Ca2RuBiO6 in C2/m | PBEsol | DOS near EF (about ±0.2 eV): 0.264 states/eV per atom | spin polarization P close to the Fermi level: -30.63 % | maximum atom-resolved spin moment: 1.803 μB
trigonal Co3SnZn2 in P-3m1 | LDA | DOS near EF (about ±0.2 eV): 0.495 states/eV per atom
tetragonal In5RuY in P4/mmm | WC | DOS near EF (about ±0.2 eV): 0.403 states/eV per atom
tetragonal AuInSSe in P4mm | LDA | DOS near EF (about ±0.2 eV): 0.231 states/eV per atom
Nb2WTa5 in Imm2 | PBEsol | DOS near EF (about ±0.2 eV): 1.186 states/eV per atom
trigonal Ge3S4Te2 in P3m1, (0001) plane strained biaxially by -0.5% | r2SCAN+D3(BJ) | DOS near EF (about ±0.2 eV): 0.445 states/eV per atom | strain energy per atom: 0.729 meV atom⁻¹ | avg. in-plane stress (+ = tension): -0.876 GPa
monoclinic Mo3V2W2 in C2/m | AM05 | DOS near EF (about ±0.2 eV): 0.507 states/eV per atom
Sc4PAsBi2 in P2/m, -1% biaxial strain in the (010) plane | r2SCAN | DOS near EF (about ±0.2 eV): 0.204 states/eV per atom | strain energy per atom: 2.346 meV atom⁻¹ | avg. in-plane stress (+ = tension): -1.595 GPa
D022 Pd3Ta in I4/mmm | PBEsol | DOS near EF (about ±0.2 eV): 0.356 states/eV per atom | mean Fermi speed: 5.307 10⁵ m/s
LaFe2Ga in P63/mmc | optPBE-vdW | DOS near EF (about ±0.2 eV): 0.954 states/eV per atom | spin polarization P close to the Fermi level: -28.24 % | maximum atom-resolved spin moment: 1.518 μB
Pt6GaSn in Fm-3m, at 9 GPa | r2SCAN | DOS near EF (about ±0.2 eV): 0.458 states/eV per atom
orthorhombic C3Zr2 in Cmcm, in the Zr2B3 lattice | PBEsol | DOS near EF (about ±0.2 eV): 0.305 states/eV per atom
cubic Au2Ge in Fm-3m, in the Au2Si lattice | AM05 | DOS near EF (about ±0.2 eV): 0.361 states/eV per atom | mean Fermi speed: 11.33 10⁵ m/s
Ta5Nb4 in Fmmm, -2.25% uniaxial strain along [010], other dimensions held | optB88-vdW | DOS near EF (about ±0.2 eV): 1.402 states/eV per atom
tetragonal Al3Ca2MgNi4 in P-4m2 | r2SCAN | DOS near EF (about ±0.2 eV): 0.551 states/eV per atom
orthorhombic B4Nb3 in Immm, [010]–[100] shear strain: +1.5% | LDA | DOS near EF (about ±0.2 eV): 0.297 states/eV per atom